DFT results

Task: estimate the r2SCAN on r2SCAN+rVV10 geometries result for the adsorbed product of the step O-H* + (O)2Hf(NEtMe)2* → (O)3Hf(NEtMe)* + HNEtMe (earlier: Hf(NEtMe)4 binds at O-H and loses NEtMe as HNEtMe, then the grafted group loses NEtMe as HNEtMe to another O-H) on hydroxylated (001) face of monoclinic-phase HfO₂ bearing 7.6 bridging OH groups per square nanometer (adsorption density 0.95 nm⁻²) (remark: the product may have lower forms).
Answer: ΔE_vac relative to the adsorbate-free surface -0.55 eV

Q: What does rev-vdW-DF2 give for the elementary step HCOOH* + Br* → HCOO* + HBr* on Mo(111) (remark: this method missed its lab check; the path's real top is probably higher; only an estimate, as no saddle converged)?
A: The transition-state energy relative to the separately adsorbed reactants is 1.51 eV.

Task: estimate the rev-vdW-DF2 result for H loss from adsorbed CoH(PF₃)₄ to give Co(PF₃)₄* and H* on the Co/Si termination of CoSi(100) after preadsorption of 2.6 PF₃/nm² (1.56 nm² surface supercell) (remark: this method missed its lab check on clean surfaces' barriers).
Answer: activation energy (Ea) relative to the adsorbed reactant state 0.63 eV and saddle-point energy with respect to the gaseous reactant -0.15 eV

Q: What does r2SCAN give for P(In)-Se(P) in InP (indium(III) phosphide) (charge +1, atom: P with 3 P at 2.25 Å, part of the defect)?
A: The ground-state Bader charge of P is 0.09 e and the defect-induced change in the Bader charge on phosphorus is 0.91 e.